Computed values

Crystal & Case & Functional & Remark & Result \\
\hline
4H-silicon carbide & O–S defect pair (O$_\text{i}$–S$_\text{C}$), 4H polytype, charge +1, spin 1/2, on the quasi-cubic site of C, about C1 symmetry, nucleus: C with 4 Si at 1.86 to 1.90 Å, 2.73 Å from the atom with the most spin & r2SCAN on HSE06 geometries & this charge is never the stable one; in a test radical the isotropic part was over 25% off the all-electron value & carbon-13 contact hyperfine coupling 34.5 MHz; axial component b of the carbon-13 hyperfine tensor (A∥ = a + 2b) 6.05 MHz \\
diamond (carbon) & substitutional Se dopant, charge +1, spin 1/2, about Cs symmetry, nucleus: C with 4 C at 1.52 to 1.57 Å, 2.45 Å from the atom with the most spin, mean of 2 alike & PBEsol on HSE06 geometries & - & carbon-13 contact hyperfine coupling 49.1 MHz; axial component b of the carbon-13 hyperfine tensor (A∥ = a + 2b) 0.72 MHz; site spin magnetisation (Voronoi-cell integration) 0.024 electrons \\